{"formula": "Ir(cyclo[C(CH2)CHCHCHCH])(chd) adsorbed on Ir(211)", "case": "chd: 1,3-cyclohexadiene", "xc": "rev-vdW-DF2", "remark": "a pose with a barely broken bond is lower; some starts fell apart, so it may be short-lived", "net Bader charge on the adsorbate [e]": -0.28, "work function change on adsorption (one adsorbate per 1.82 nm²) [eV]": -1.03, "highest harmonic wavenumber of the adsorbate [cm-1]": 3095}
{"formula": "Ru(C6H6)(chd) adsorbed on Ru(0001) precovered with 3.8 NH per nm²", "case": "1.59 nm² cell, chd: 1,3-cyclohexadiene", "xc": "rev-vdW-DF2", "net Bader charge on the adsorbate [e]": -0.16, "work function change on adsorption [eV]": -0.58, "highest harmonic wavenumber of the adsorbate [cm-1]": 3103}
{"formula": "CHCHCHCHC_ads on molybdenum (321)", "xc": "rev-vdW-DF2", "net Bader charge on the adsorbate [e]": -2.03, "work function change on adsorption (one adsorbate per 1.11 nm²) [eV]": -0.26, "highest harmonic wavenumber of the adsorbate [cm-1]": 3043}
{"formula": "CH₂CHCH adsorbed on O-precovered Rh(111) with 9.9 O atoms per nm²", "case": "supercell area of 1.01 nm²", "xc": "rev-vdW-DF2", "remark": "the layer rearranges into a higher form than its reference, and a lower one may exist; the search may have missed a lower arrangement of the layer", "net Bader charge on the adsorbate [e]": 0.06, "work function change on adsorption [eV]": -0.80, "highest harmonic wavenumber of the adsorbate [cm-1]": 3135}